Calculated properties

AuNi₅Sn₂ in I4/mmm; r2SCAN; formation energy: -0.05 eV atom⁻¹
BaPtCu in P-6m2, on the lattice of BaPtZn; PBEsol; D(E) averaged from about 0.2 eV below to about 0.2 eV above EF: 0.402 states/eV per atom; average Fermi velocity: 5.897 10⁵ m/s; direction-averaged ωp: 3.894 eV; free-carrier plasma energy in the ab plane: 4.380 eV; ωp ∥ c: 2.668 eV; (ρλ)_avg over directions: 19.84 10⁻¹⁶ Ω m²